KLiSi2O5 in P21 / r2SCAN meta-GGA / bulk modulus 46 GPa
MoSbOF9 in P21/c / HSE06 hybrid DFT / calculated least direct gap 5.68 eV